DFT results

zincblende gallium arsenide (space group No. 216), Te substitutional on As complexed with a Ga vacancy (TeAs–VGa), charge state -1, total spin 1/2, point group approx. Cs by DD-PBE0 on HSE06 geometries (remark: sensitive to the k-mesh) -> total arsenic spin population 0.84 electrons, total gallium spin population 0.15 electrons, total tellurium spin population 0.01 electrons
SiO2 on Si0.5Ge0.5(001) strained to Si, O atom (bonded to 2 Si at 1.62 to 1.65 Å with an angle of 150°; 3.2 Å from the defect's centre; 0.7 Å into the amorphous SiO2 from the interface) at a Si dangling bond (backed by three O) (charge 0; spin moment 1 μB; 3.2 Å into the amorphous SiO2 from the interface) in a stack by PBEsol ΔSCF on HSE06 geometries (remark: atoms' shifts narrowly missed their lab check; one small model of the interface; the alloy is an ordered stand-in) -> O 1s core-level shift in the initial-state approximation, with respect to the same atom in the absence of the defect 0.07 eV, final-state contribution to the O 1s core-level shift relative to the same atom without the defect -0.09 eV